{"formula": "ZrMoTiTe6", "sg": "R3", "xc": "SevenNet-0 (machine-learned potential)", "remark": "doubtful: it includes the strain energy of another functional's geometry", "mixing enthalpy with respect to R3̄ Mo₂TiTe₆ and R3̄ Zr₂TiTe₆ [meV/atom]": 23.65}